Calculated properties

AlBN₂ (P-4m2), (100) biaxial strain, ε = -2% by r2SCAN → electron band mass 0.41 m_e
Pb3Zr2SnO9 (P4mm) by PBEsol → electron band mass 0.34 m_e
SnSi₂O₆ (C2) by mBJ → electron band mass 0.79 m_e
GeSi3O8 (Cmmm) by WC → electron band mass 0.40 m_e
TiHfPb₂O₆ (P4/mmm) by WC (remark: doubtful) → electron band mass 0.75 m_e
AuCsC₂N₂ (R-3) by PBE → electron band mass 0.93 m_e
3R-CuInO₂, at 1.5 GPa by r2SCAN → electron band mass 0.50 m_e
calcite LuBO3 (R-3c), +2% biaxial strain in the (0001) plane, other dimensions held by PBEsol → electron band mass 0.45 m_e
CdZnSn2O6 (R3) by PBE+D3(BJ) → electron band mass 0.18 m_e
GeSi2N4 (Pm), -1.5% uniaxial strain along [100] by PBEsol → electron band mass 0.42 m_e
HfGe₂SiO₈ (Imm2), at 4 GPa by rSCAN → electron band mass 0.34 m_e
GeBr4 (P-43m), +4.5% biaxial strain in the (001) plane, other dimensions held by rev-vdW-DF2 (remark: doubtful) → electron band mass 0.59 m_e